Simulation summary

(100)-oriented Ni₄Au₂Sn₇ surface (C2/m), 19.7 Å thick film by r2SCAN+rVV10 → density of states within about 0.2 eV of the Fermi level 0.418 states/eV per atom
Na₂TiNi₂S₄ (P1̄), point defect Pt_{Ni}, substitution level 1/6 by BEEF-vdW → density of states within about 0.4 eV of the Fermi level 0.549 states/eV per atom
HfSn₃S₅Se₃ (Pm) by PET-MAD-S 1.6+D3(BJ) (machine-learned potential) → lowest optical phonon at the zone centre (negative if imaginary) 40.92 cm⁻¹
PdAgS4 (P2/c), (010) surface, 3.9 Å film by HISS → work function 5.84 eV
(101)-oriented HfAgGe₂ surface (P4/nmm), 7.1 Å thick film by PBEsol → surface energy 1.65 J/m²
uranium arsenide (UAs) (Pm3̄m), point defect Sn_{As}, substitution level 1/16 by LDA → substitution energy 1.84 eV
NbVMo₈Si₆ (C2), neutral point defect v_{Si} (next to 8 Mo and 2 Si), 32-atom supercell by TM → density of states within about 0.4 eV of the Fermi level 0.669 states/eV per atom
La₅As₄Bi (R3̄m) by PBEsol → energy of formation -1.43 eV per atom
(100)-oriented Sn₂Ge₃SeTe₄ surface (Imm2), 8.4 Å thick film by LDA → electron affinity 4.27 eV
AgHg₂GaSe₂S₂ (Fmm2) by r²SCAN → volume 25.4 Å³ per atom
Ti₂Pd₂Au₂InAl (P4̄m2), neutral point defect Au_{Ti} (8-fold site), 32-atom supercell by r²SCAN (remark: doubtful: the average over energy may be far from the value at the Fermi level itself, and can even change the other way) → density of states within about 0.4 eV of the Fermi level 0.533 states/eV per atom
Ti₂Pd₂GaBi (I4̄2d) by r2SCAN+D3(BJ) → volume 18.9 Å³ per atom
K₂Pb₂AsSb (P3m1), point defect Bi_{Sb}, substitution level 1/4 by HSE06 → calculated widest gap near the Fermi level 0.568 eV, calculated gap between filled and empty levels 0.568 eV
CdZn2STe2 (P3m1), neutral Zn vacancy (next to 4 Te), 24-atom cell by PBEsol → calculated widest gap near the Fermi level 0.700 eV, calculated gap between filled and empty levels 0.000 eV
Rb₂MoWBr₁₂ (R3̄m) by PBEsol → energy of formation -0.95 eV per atom
(112̄0)-oriented TiCu₂Al₄ surface (R3m), 4.2 Å thick film by r2SCAN+rVV10 → work function 4.21 eV
nickel germanate (Ni₂GeO₄) (Fd3̄m), point defect Cl_{O}, substitution level 1/32 by PBEsol → substitution energy 3.00 eV
Pd₂S₃ (Pmmn), sheet, 2-layer slab by vdW-DF-cx → ionization potential 4.78 eV
Sr₄Pb₄S₄TeSe₃ (R3m) by MACE-MPA-0 (machine-learned potential) → elastic Debye temperature 219.4 K
(101̄0)-oriented Ta₂RuN₃ surface (P6̄2m), 17.7 Å thick film by optB88-vdW → density of states within about 0.2 eV of the Fermi level 0.578 states/eV per atom
MnFe₃Co (Imm2) by LDA → net moment 0.01 μB per atom
(010)-oriented Zr₂ZnSi surface (Amm2), 7.6 Å thick film by HSE06 (remark: doubtful: it includes the strain energy of another functional's geometry) → surface energy 2.21 J/m²
(101̄0)-oriented Y₃Se₂ surface (R3̄c), 7.9 Å thick film by PBEsol → mean distance to the nearest neighbour 2.724 Å, distance between the film's outermost nuclei 6.610 Å, shortest distance between two atoms 2.669 Å
Hf₂Pt₉Bi (P4/mmm), neutral point defect Hf_{Pt} (site 3 of 4), 24-atom supercell by HSE06 → density of states within about 0.4 eV of the Fermi level 0.369 states/eV per atom